At the r²SCAN+rVV10 level, Hg7 Sb2 in R3̄ shows a density of 11.50 g/cm³, a cohesive energy of 1.15 eV/atom and a states at Fermi level of 0.13 per eV per atom.
According to r²SCAN+rVV10, YCl3 in P63/mcm has a net magnetic moment of 0.00 μB per atom.
At the r²SCAN+rVV10 level, gallium antimonate in Cmmm shows a formation energy of -1.87 eV per atom.
At the r²SCAN+D4 level, Ga3AsO6 in Pm (remark: without LO-TO splitting) shows a highest zone-center phonon frequency of 952 cm⁻¹.
According to r²SCAN+rVV10, Al1 Pd2 Ti2 in I4/mmm has a formation energy of -0.64 eV per atom.
According to r²SCAN, indium oxyhydroxide in Pmn2₁ has a hydrostatic piezoelectric coefficient of 4.6 pC/N, a least principal strain coefficient in a field along the polar axis of -1.4 pC/N, a largest piezoelectric shear coefficient of 5.7 pC/N and a largest coupling of a shear thickness vibration of 2.3 %.
At the r²SCAN+rVV10 level, Hg1 I4 in C2/c shows a volume of 42.0 Å³ per atom.
At the r²SCAN level, Pb6 S7 Tl1 in R3̄ shows a density of 7.50 g/cm³, an energy above competing phases of 19 meV/atom, a cohesive energy of 3.43 eV/atom and a states at Fermi level of 0.30 per eV per atom.